Computed values

At the PET-OMat-S (machine-learned potential) level, ordered Sr0.25Ca0.75Ag (space group P3m1) shows a lowest optical phonon frequency at Γ (imaginary shown as negative) of 28.59 cm⁻¹.
According to r²SCAN+D3(BJ), Mo2NbSnS8 (space group Amm2) (-2.4% uniaxial strain along [001]) has a unit-cell parameter a of 12.18 angstrom, a lattice constant b of 6.853 angstrom, a lattice parameter c of 11.20 angstrom, a mass density of 4.691 g/cm^3, an average nearest-neighbor distance ⟨dNN⟩ of 2.431 angstrom and a shortest bond length from Sn to its first coordination sphere of 2.529 angstrom.
According to LDA, Sc4GaC2Sb (space group P-6m2) has a near-Fermi-level density of states (DOS, window half-width ≈ 0.2 eV) of 0.379 states/eV per atom.
At the revTPSS level, SiI3At (space group Pmn2_1) (at 6 GPa) shows a directionally averaged hole effective mass (harmonic mean) of 0.605 m₀.